{"formula": "Ba3AgGa2", "sg": "Cmmm", "xc": "r2SCAN meta-GGA", "states at the Fermi level [per eV per atom]": 0.49}